DFT results

compound  space group  system  theory  remark  result
TaSi5C6  P3m1  neutral Si-on-Ta antisite, 48-atom cell  vdW-DF2  -  electronic DOS in a window of about ±0.4 eV centered on the Fermi energy 0.118 states/eV per atom
delta-MoN  P63mc  Bi substituting for Mo (site 2 of 2), 1 in 16  PBEsol  -  electronic DOS in a window of about ±0.4 eV centered on the Fermi energy 0.455 states/eV per atom
NiCu2  Immm, No. 71  -  LDA  doubtful  electronic DOS in a window of about ±0.4 eV centered on the Fermi energy 0.775 states/eV per atom
Ga3Al3N5P  P3m1, No. 156  -  LDA  -  electronic DOS in a window of about ±0.4 eV centered on the Fermi energy 0.063 states/eV per atom
YNi5  P6/mmm, No. 191  -  r2SCAN  -  electronic DOS in a window of about ±0.4 eV centered on the Fermi energy 0.886 states/eV per atom; electron spin polarization in an energy window around E_F -53.23 %; maximum atom-resolved spin moment 0.527 μ_B
CoNi3Si8  Pmmm  Zn substituting for Ni (site 2 of 2), 1 in 6  LDA  -  electronic DOS in a window of about ±0.4 eV centered on the Fermi energy 0.293 states/eV per atom
ZrV2  I41/amd, No. 141  (001) biaxial strain, ε_∥ = +2.4%  AM05  -  electronic DOS in a window of about ±0.4 eV centered on the Fermi energy 1.805 states/eV per atom
Pt4GeSi  Cmmm  In substituting for Ge, 1 in 4  r2SCAN  -  electronic DOS in a window of about ±0.4 eV centered on the Fermi energy 0.275 states/eV per atom
Li2CuS2  Pmm2, No. 25  neutral Cu vacancy (V_Cu), periodic cell with 30 atoms  PBE  -  electronic DOS in a window of about ±0.4 eV centered on the Fermi energy 0.569 states/eV per atom
ZrTiSe2Te2  -  I dopant on a Se site (I_Se) (next to 2 Ti and 1 Zr) in a sheet, doped with 25% iodine  PBE  -  electronic DOS in a window of about ±0.4 eV centered on the Fermi energy 0.460 states/eV per atom
TaNbN  P3m1, No. 156  neutral C in an interstitial position (C_i), periodic cell with 27 atoms  PBE  -  electronic DOS in a window of about ±0.4 eV centered on the Fermi energy 0.445 states/eV per atom
Hf5Zr2N7  R-3m  C substituting for N (site 4 of 4), 14.3% C  vdW-DF-C09  -  electronic DOS in a window of about ±0.4 eV centered on the Fermi energy 0.283 states/eV per atom